DFT results

r²SCAN gives a Si vacancy near the SiO₂/Si₀.₇₅Ge₀.₂₅(001) interface (Si₀.₇₅Ge₀.₂₅ strained to Si) (4.8 Å into the Si0.75Ge0.25 from interface 2, at a site bonded to 1 Ge + 3 Si) (remark: one site in one model; shallow levels aren't counted; a nearby site is lower; a lower state of another sort isn't counted) a stable charge with the Fermi level at the VBM of Si0.75Ge0.25 of 0.00 e and a stable charge with the Fermi level at the CBM of Si0.75Ge0.25 of -1 e.
r²SCAN predicts that N on Si's site near the interface of HfO2/SiO2 on Si0.75Ge0.25(001) strained to Si (2.7 Å into the Si0.75Ge0.25 from interface 1, the upper (001) face of Si0.75Ge0.25 against SiO2) (remark: one site in one model; shallow levels aren't counted) has a stable charge with the Fermi level at the VBM of Si0.75Ge0.25 of 0.00 e and a stable charge with the Fermi level at the CBM of Si0.75Ge0.25 of -1 e.
r²SCAN gives H interstitial near the interface of coherent Si₀.₇₅Ge₀.₂₅ on Si(001) (4.1 Å into the Si0.75Ge0.25 from interface 1, bonded to 1 Ge + 1 Si at charge +1, bonded to 1 Si at charge -1) (remark: one site in one model; shallow levels aren't counted) a stable charge with the Fermi level at the VBM of Si0.75Ge0.25 of 1 e and a stable charge with the Fermi level at the CBM of Si0.75Ge0.25 of -1 e.